G0W0@ωB97X-D3(BJ)//ωB97X-D3(BJ) run on gaseous Ir(NO), name: nitrosyliridium (remark: not checked against measurements) finished: negative of the energy of occupied level 1 relative to vacuum, counted from the highest, degenerate levels grouped = 8.1 eV, negative of the energy of occupied level 2 relative to vacuum, counted from the highest, degenerate levels grouped = 8.4 eV, negative of the energy of occupied level 3 relative to vacuum, counted from the highest, degenerate levels grouped = 10.4 eV, negative of the energy of occupied level 4 relative to vacuum, counted from the highest, degenerate levels grouped = 17.0 eV, negative of the energy of occupied level 5 relative to vacuum, counted from the highest, degenerate levels grouped = 18.2 eV, negative of the energy of occupied level 6 relative to vacuum, counted from the highest, degenerate levels grouped = 23.3 eV
G0W0@ωB97X-D3(BJ)//ωB97X-D3(BJ) run on gaseous LaCl3(py), name: trichloro(pyridine)lanthanum (remark: not checked against measurements) finished: negative of the energy of occupied level 1 relative to vacuum, counted from the highest, degenerate levels grouped = 10.7 eV, negative of the energy of occupied level 2 relative to vacuum, counted from the highest, degenerate levels grouped = 11.0 eV, negative of the energy of occupied level 3 relative to vacuum, counted from the highest, degenerate levels grouped = 11.1 eV, negative of the energy of occupied level 4 relative to vacuum, counted from the highest, degenerate levels grouped = 11.5 eV, negative of the energy of occupied level 5 relative to vacuum, counted from the highest, degenerate levels grouped = 11.9 eV, negative of the energy of occupied level 6 relative to vacuum, counted from the highest, degenerate levels grouped = 12.3 eV
G0W0@ωB97X-D3(BJ)//ωB97X-D3(BJ) run on gaseous SiF3(OPh), name: trifluoro(phenoxy)silane finished: negative of the energy of occupied level 1 relative to vacuum, counted from the highest, degenerate levels grouped = 9.2 eV, negative of the energy of occupied level 2 relative to vacuum, counted from the highest, degenerate levels grouped = 9.7 eV, negative of the energy of occupied level 3 relative to vacuum, counted from the highest, degenerate levels grouped = 12.5 eV, negative of the energy of occupied level 4 relative to vacuum, counted from the highest, degenerate levels grouped = 12.6 eV, negative of the energy of occupied level 5 relative to vacuum, counted from the highest, degenerate levels grouped = 13.2 eV, negative of the energy of occupied level 6 relative to vacuum, counted from the highest, degenerate levels grouped = 13.8 eV
G0W0@ωB97X-D3(BJ)//ωB97X-D3(BJ) run on gaseous SbF3, name: antimony trifluoride finished: negative of the energy of occupied level 1 relative to vacuum, counted from the highest, degenerate levels grouped = 12.5 eV
G0W0@ωB97X-D3(BJ)//ωB97X-D3(BJ) run on gaseous Ni(dmamp), name: (1-dimethylamino-2-methyl-2-propoxo)nickel (remark: not checked against measurements) finished: negative of the energy of occupied level 1 relative to vacuum, counted from the highest, degenerate levels grouped = 6.6 eV, negative of the energy of occupied level 2 relative to vacuum, counted from the highest, degenerate levels grouped = 6.8 eV, negative of the energy of occupied level 3 relative to vacuum, counted from the highest, degenerate levels grouped = 7.2 eV, negative of the energy of occupied level 4 relative to vacuum, counted from the highest, degenerate levels grouped = 7.3 eV, negative of the energy of occupied level 5 relative to vacuum, counted from the highest, degenerate levels grouped = 7.5 eV, negative of the energy of occupied level 6 relative to vacuum, counted from the highest, degenerate levels grouped = 7.7 eV
G0W0@ωB97X-D3(BJ)//ωB97X-D3(BJ) run on gaseous GaCl2(NH3), name: amminedichlorogallium (remark: not checked against measurements) finished: negative of the energy of occupied level 1 relative to vacuum, counted from the highest, degenerate levels grouped = 8.0 eV, negative of the energy of occupied level 2 relative to vacuum, counted from the highest, degenerate levels grouped = 10.9 eV, negative of the energy of occupied level 3 relative to vacuum, counted from the highest, degenerate levels grouped = 11.2 eV, negative of the energy of occupied level 4 relative to vacuum, counted from the highest, degenerate levels grouped = 11.3 eV, negative of the energy of occupied level 5 relative to vacuum, counted from the highest, degenerate levels grouped = 11.6 eV, negative of the energy of occupied level 6 relative to vacuum, counted from the highest, degenerate levels grouped = 11.9 eV
G0W0@ωB97X-D3(BJ)//ωB97X-D3(BJ) run on gaseous MoCl2(PMe3), name: dichloro(trimethylphosphine)molybdenum (remark: not checked against measurements) finished: negative of the energy of occupied level 1 relative to vacuum, counted from the highest, degenerate levels grouped = 7.4 eV, negative of the energy of occupied level 2 relative to vacuum, counted from the highest, degenerate levels grouped = 7.6 eV, negative of the energy of occupied level 3 relative to vacuum, counted from the highest, degenerate levels grouped = 8.3 eV, negative of the energy of occupied level 4 relative to vacuum, counted from the highest, degenerate levels grouped = 8.7 eV, negative of the energy of occupied level 5 relative to vacuum, counted from the highest, degenerate levels grouped = 10.4 eV, negative of the energy of occupied level 6 relative to vacuum, counted from the highest, degenerate levels grouped = 10.7 eV
G0W0@ωB97X-D3(BJ)//ωB97X-D3(BJ) run on gaseous InH2(OH), name: dihydrido(hydroxo)indium finished: negative of the energy of occupied level 1 relative to vacuum, counted from the highest, degenerate levels grouped = 10.8 eV
G0W0@ωB97X-D3(BJ)//ωB97X-D3(BJ) run on gaseous GeH2(PMe3), name: dihydrido(trimethylphosphine)germanium finished: negative of the energy of occupied level 1 relative to vacuum, counted from the highest, degenerate levels grouped = 7.6 eV, negative of the energy of occupied level 2 relative to vacuum, counted from the highest, degenerate levels grouped = 9.9 eV, negative of the energy of occupied level 3 relative to vacuum, counted from the highest, degenerate levels grouped = 10.2 eV, negative of the energy of occupied level 4 relative to vacuum, counted from the highest, degenerate levels grouped = 12.7 eV, negative of the energy of occupied level 5 relative to vacuum, counted from the highest, degenerate levels grouped = 14.4 eV, negative of the energy of occupied level 6 relative to vacuum, counted from the highest, degenerate levels grouped = 14.9 eV
G0W0@ωB97X-D3(BJ)//ωB97X-D3(BJ) run on gaseous MgCl(NiPr2), name: chloro(diisopropylamido)magnesium finished: negative of the energy of occupied level 1 relative to vacuum, counted from the highest, degenerate levels grouped = 7.8 eV
G0W0@ωB97X-D3(BJ)//ωB97X-D3(BJ) run on gaseous Si(NCO)2, name: bis(isocyanato)silicon finished: negative of the energy of occupied level 1 relative to vacuum, counted from the highest, degenerate levels grouped = 9.8 eV, negative of the energy of occupied level 2 relative to vacuum, counted from the highest, degenerate levels grouped = 11.6 eV, negative of the energy of occupied level 3 relative to vacuum, counted from the highest, degenerate levels grouped = 11.9 eV, negative of the energy of occupied level 4 relative to vacuum, counted from the highest, degenerate levels grouped = 12.4 eV, negative of the energy of occupied level 5 relative to vacuum, counted from the highest, degenerate levels grouped = 13.1 eV, negative of the energy of occupied level 6 relative to vacuum, counted from the highest, degenerate levels grouped = 16.1 eV
G0W0@ωB97X-D3(BJ)//ωB97X-D3(BJ) run on gaseous Ge(NH2)4, name: tetraaminogermane finished: negative of the energy of occupied level 1 relative to vacuum, counted from the highest, degenerate levels grouped = 9.4 eV, negative of the energy of occupied level 2 relative to vacuum, counted from the highest, degenerate levels grouped = 10.3 eV, negative of the energy of occupied level 3 relative to vacuum, counted from the highest, degenerate levels grouped = 11.1 eV, negative of the energy of occupied level 4 relative to vacuum, counted from the highest, degenerate levels grouped = 12.6 eV, negative of the energy of occupied level 5 relative to vacuum, counted from the highest, degenerate levels grouped = 13.7 eV, negative of the energy of occupied level 6 relative to vacuum, counted from the highest, degenerate levels grouped = 15.9 eV
G0W0@ωB97X-D3(BJ)//ωB97X-D3(BJ) run on gaseous BeMe, name: methylberyllium (remark: not checked against measurements) finished: negative of the energy of occupied level 1 relative to vacuum, counted from the highest, degenerate levels grouped = 7.9 eV, negative of the energy of occupied level 2 relative to vacuum, counted from the highest, degenerate levels grouped = 11.4 eV, negative of the energy of occupied level 3 relative to vacuum, counted from the highest, degenerate levels grouped = 11.8 eV, negative of the energy of occupied level 4 relative to vacuum, counted from the highest, degenerate levels grouped = 14.0 eV, negative of the energy of occupied level 5 relative to vacuum, counted from the highest, degenerate levels grouped = 22.0 eV
G0W0@ωB97X-D3(BJ)//ωB97X-D3(BJ) run on gaseous GeF(hmds), name: (bis(trimethylsilyl)amido)fluorogermanium finished: negative of the energy of occupied level 1 relative to vacuum, counted from the highest, degenerate levels grouped = 9.6 eV, negative of the energy of occupied level 2 relative to vacuum, counted from the highest, degenerate levels grouped = 9.6 eV, negative of the energy of occupied level 3 relative to vacuum, counted from the highest, degenerate levels grouped = 10.7 eV, negative of the energy of occupied level 4 relative to vacuum, counted from the highest, degenerate levels grouped = 11.0 eV, negative of the energy of occupied level 5 relative to vacuum, counted from the highest, degenerate levels grouped = 11.7 eV, negative of the energy of occupied level 6 relative to vacuum, counted from the highest, degenerate levels grouped = 11.9 eV
G0W0@ωB97X-D3(BJ)//ωB97X-D3(BJ) run on gaseous GaCl2(NMe2), name: dichloro(dimethylamido)gallium finished: negative of the energy of occupied level 1 relative to vacuum, counted from the highest, degenerate levels grouped = 9.1 eV
G0W0@ωB97X-D3(BJ)//ωB97X-D3(BJ) run on gaseous TeHMe, name: hydrido(methyl)tellurium finished: negative of the energy of occupied level 1 relative to vacuum, counted from the highest, degenerate levels grouped = 8.2 eV
G0W0@ωB97X-D3(BJ)//ωB97X-D3(BJ) run on gaseous SrMe, name: methylstrontium (remark: not checked against measurements) finished: negative of the energy of occupied level 1 relative to vacuum, counted from the highest, degenerate levels grouped = 5.4 eV, negative of the energy of occupied level 2 relative to vacuum, counted from the highest, degenerate levels grouped = 7.6 eV, negative of the energy of occupied level 3 relative to vacuum, counted from the highest, degenerate levels grouped = 7.9 eV, negative of the energy of occupied level 4 relative to vacuum, counted from the highest, degenerate levels grouped = 12.0 eV, negative of the energy of occupied level 5 relative to vacuum, counted from the highest, degenerate levels grouped = 19.9 eV
G0W0@ωB97X-D3(BJ)//ωB97X-D3(BJ) run on gaseous HfCp(NMe2), name: (cyclopentadienyl)(dimethylamido)hafnium (remark: not checked against measurements; spin-contaminated) finished: negative of the energy of occupied level 1 relative to vacuum, counted from the highest, degenerate levels grouped = 5.9 eV, negative of the energy of occupied level 2 relative to vacuum, counted from the highest, degenerate levels grouped = 8.1 eV, negative of the energy of occupied level 3 relative to vacuum, counted from the highest, degenerate levels grouped = 9.2 eV, negative of the energy of occupied level 4 relative to vacuum, counted from the highest, degenerate levels grouped = 10.9 eV, negative of the energy of occupied level 5 relative to vacuum, counted from the highest, degenerate levels grouped = 12.8 eV, negative of the energy of occupied level 6 relative to vacuum, counted from the highest, degenerate levels grouped = 13.2 eV
G0W0@ωB97X-D3(BJ)//ωB97X-D3(BJ) run on gaseous SnCl(NH2)3, name: triamidochlorotin finished: negative of the energy of occupied level 1 relative to vacuum, counted from the highest, degenerate levels grouped = 10.3 eV
G0W0@ωB97X-D3(BJ)//ωB97X-D3(BJ) run on gaseous WF3, name: tungsten trifluoride (remark: not checked against measurements; a ground state's spin is unsure) finished: negative of the energy of occupied level 1 relative to vacuum, counted from the highest, degenerate levels grouped = 9.0 eV, negative of the energy of occupied level 2 relative to vacuum, counted from the highest, degenerate levels grouped = 10.0 eV, negative of the energy of occupied level 3 relative to vacuum, counted from the highest, degenerate levels grouped = 15.3 eV, negative of the energy of occupied level 4 relative to vacuum, counted from the highest, degenerate levels grouped = 15.6 eV, negative of the energy of occupied level 5 relative to vacuum, counted from the highest, degenerate levels grouped = 16.2 eV, negative of the energy of occupied level 6 relative to vacuum, counted from the highest, degenerate levels grouped = 16.8 eV
G0W0@ωB97X-D3(BJ)//ωB97X-D3(BJ) run on gaseous Co(MeCp)(CO), name: carbonyl(methylcyclopentadienyl)cobalt (remark: not checked against measurements) finished: negative of the energy of occupied level 1 relative to vacuum, counted from the highest, degenerate levels grouped = 7.5 eV, negative of the energy of occupied level 2 relative to vacuum, counted from the highest, degenerate levels grouped = 7.5 eV, negative of the energy of occupied level 3 relative to vacuum, counted from the highest, degenerate levels grouped = 7.8 eV, negative of the energy of occupied level 4 relative to vacuum, counted from the highest, degenerate levels grouped = 8.1 eV, negative of the energy of occupied level 5 relative to vacuum, counted from the highest, degenerate levels grouped = 8.2 eV, negative of the energy of occupied level 6 relative to vacuum, counted from the highest, degenerate levels grouped = 8.5 eV
G0W0@ωB97X-D3(BJ)//ωB97X-D3(BJ) run on gaseous NbBr3, name: niobium tribromide (remark: not checked against measurements) finished: negative of the energy of occupied level 1 relative to vacuum, counted from the highest, degenerate levels grouped = 8.1 eV, negative of the energy of occupied level 2 relative to vacuum, counted from the highest, degenerate levels grouped = 8.9 eV, negative of the energy of occupied level 3 relative to vacuum, counted from the highest, degenerate levels grouped = 10.8 eV, negative of the energy of occupied level 4 relative to vacuum, counted from the highest, degenerate levels grouped = 11.3 eV, negative of the energy of occupied level 5 relative to vacuum, counted from the highest, degenerate levels grouped = 11.5 eV, negative of the energy of occupied level 6 relative to vacuum, counted from the highest, degenerate levels grouped = 11.7 eV
G0W0@ωB97X-D3(BJ)//ωB97X-D3(BJ) run on gaseous Nb(NH2)3, name: triamidoniobium (remark: not checked against measurements) finished: negative of the energy of occupied level 1 relative to vacuum, counted from the highest, degenerate levels grouped = 6.6 eV, negative of the energy of occupied level 2 relative to vacuum, counted from the highest, degenerate levels grouped = 9.1 eV, negative of the energy of occupied level 3 relative to vacuum, counted from the highest, degenerate levels grouped = 9.4 eV, negative of the energy of occupied level 4 relative to vacuum, counted from the highest, degenerate levels grouped = 10.1 eV, negative of the energy of occupied level 5 relative to vacuum, counted from the highest, degenerate levels grouped = 12.5 eV, negative of the energy of occupied level 6 relative to vacuum, counted from the highest, degenerate levels grouped = 13.3 eV
G0W0@ωB97X-D3(BJ)//ωB97X-D3(BJ) run on gaseous AsH(OMe), name: hydrido(methoxo)arsenic (remark: not checked against measurements) finished: negative of the energy of occupied level 1 relative to vacuum, counted from the highest, degenerate levels grouped = 8.2 eV, negative of the energy of occupied level 2 relative to vacuum, counted from the highest, degenerate levels grouped = 10.9 eV, negative of the energy of occupied level 3 relative to vacuum, counted from the highest, degenerate levels grouped = 11.1 eV, negative of the energy of occupied level 4 relative to vacuum, counted from the highest, degenerate levels grouped = 11.3 eV, negative of the energy of occupied level 5 relative to vacuum, counted from the highest, degenerate levels grouped = 11.8 eV, negative of the energy of occupied level 6 relative to vacuum, counted from the highest, degenerate levels grouped = 11.9 eV